Task: estimate the r²SCAN result for cubic VMo (Pm-3m).
Answer: a 3.060 Å, density 8.514 g/cm³ and average nearest-neighbor distance ⟨d_NN⟩ 2.650 Å

Task: estimate the r²SCAN result for orthorhombic Sc2GaN3 (Immm) (-1.2% equibiaxial strain in (001)).
Answer: mean atomic volume 10.7 A^3/atom

Q: What does r²SCAN give for trigonal CaAlSnH (P3m1)?
A: The density is 3.755 g/cm³, the average nearest-neighbor distance ⟨d_NN⟩ is 2.157 Å, the a is 4.408 Å, the c is 4.909 Å and the average nearest-neighbor distance at the 3-coordinate Ca site is 2.569 Å.

Task: estimate the GGA-PBEsol result for tetragonal TaNi2Cu (P4/mmm).
Answer: lowest ω_opt(Γ) (< 0 if imaginary) 123.6 cm^-1